Computed values

AlIrNiGa (F-43m) by DFT-PBEsol → volumetric mass density 11.14 g/cm3, nearest-neighbor distance averaged over all atoms 2.563 angstrom, lattice parameter a 5.918 angstrom, average of the 8 shortest interatomic distances from the Al site 2.563 angstrom
C4H10N2S4 (P21/c), +4.5% shear strain between [010] and [001] by r²SCAN+D4 → average electron effective mass 1.33 m₀
La3AgO6 (P2/m) by evGW0@r²SCAN → theoretical energy gap 2.87 eV
CaEuFe4Si4 (Cmmm), -3% biaxial strain in the (010) plane, other dimensions held by SCAN+rVV10 → theoretical energy gap 0.00 eV
BiOsCa2O6 (R-3, rhombohedral), -1% biaxial strain in the (0001) plane by hybrid DFT (HSE06) → theoretical energy gap 1.65 eV
Ni2Cu5 (C2/c) by SevenNet-l3i5 (machine-learned potential) (remark: without LO-TO splitting) → highest optical phonon frequency at Γ 270 cm^-1
CuNb2CS2 (P3m1, trigonal) by DFT (r2SCAN) → lattice parameter a 3.361 angstrom, cell parameter along the c axis 9.004 angstrom, volumetric mass density 6.134 g/cm3, nearest-neighbor distance averaged over all atoms 2.229 angstrom
GaInBi2C2O2 (P3m1, trigonal) by SevenNet-0+D3(BJ) (machine-learned potential) → atomic volume 15.9 Å^3/atom
Sc2S2Te (I4/mmm, tetragonal) by DFT (r2SCAN) → formation energy -1.55 eV/atom
AlRuTi (Amm2, orthorhombic), -3% uniaxial strain along [001] by PET-OMAD-S (machine-learned potential) → energy relative to the unstrained structure 8.924 meV/atom, uniaxial stress σ (positive in tension) -6.432 GPa
In2SrO4 (Ama2, orthorhombic), +1.5% biaxial strain in the (001) plane by DFT (r2SCAN) → longest center-to-vertex distance in the In coordination polyhedron 2.077 angstrom, out-of-plane strain ε⊥ for the (001) orientation -0.757 %
Al3Mo2 (I4/mmm, tetragonal) by rMS-RPBEl → atomic volume 15.4 Å^3/atom
Ga8P7Sb (I-42m) by hybrid DFT (HSE06) → theoretical energy gap 1.89 eV
Ru5CrSi4 (P4/mmm, tetragonal) by DFT (r2SCAN) (remark: not the ground state) → lattice parameter a 2.914 angstrom, cell parameter along the c axis 14.80 angstrom, volumetric mass density 8.849 g/cm3, nearest-neighbor distance averaged over all atoms 2.506 angstrom
Mo5NbTa2 (I4/mmm, tetragonal) by optB88-vdW → atomic volume 16.6 Å^3/atom
SiSSe (Pmm2, orthorhombic) by HSE06+D3 → theoretical energy gap 1.55 eV